| Crystal | Case | Method | Remark | Core-level P 2p3/2 binding-energy shift (relative to P bonded to 3 N in gaseous P(NMe2)3, after adding the adsorbate-free surface's work function) [eV] |
|---|---|---|---|---|
| bare Cu(111) | P atom (bonded to 3 N, and to Cu of the surface) of intact adsorbed P(NMe2)3, coverage 1.14 per nm² | PBEsol ΔSCF on r²SCAN+rVV10 geometries | not checked against measurements | 0.49 |